an isolated pair of neutral Ar and Hf atoms, lowest electronic state found, relative to the separate atoms by scalar-relativistic r²SCAN (remark: not checked against measurements; lacks spin-orbit coupling, which matters here) -> V(r = 1.6 Å) 13.92 eV, V(r = 1.8 Å) 6.521 eV, V(r = 2 Å) 3.075 eV, V(r = 2.2 Å) 1.513 eV, V(r = 2.4 Å) 0.813 eV, V(r = 2.6 Å) 0.461 eV
CH₃C(CH)CH₂* + O* → CH₃C(CH)CH* + OH* on W(110) by non-spin-polarized r²SCAN+rVV10//rev-vdW-DF2 in VASP (remark: the same calculation in rev-vdW-DF2 missed its lab check; these minima needn't be the lowest) -> forward activation energy from the local minimum immediately preceding the transition state 0.999 eV, activation energy for the back reaction from the local minimum just after the saddle point 0.385 eV